Simulation summary

CoFrF6 (R-3, No. 148), at the lattice parameters of FrRhF6; r²SCAN+rVV10; largest on-site spin moment 1.466 μB
Fe2Sr2OSe2F2 (I4/mmm, No. 139), under 12 GPa; DFT (PBEsol); largest on-site spin moment 2.026 μB
iron tetrafluoride (FeF4) (Cmmm, No. 65); PBEsol+SOC (remark: not the ground state); largest on-site spin moment 3.162 μB; highest atom-resolved orbital moment mL in absolute value 0.005 μB
MoK2OF5 (I4mm, No. 107); LDA+U+SOC; largest on-site spin moment 0.883 μB; highest atom-resolved orbital moment mL in absolute value 0.067 μB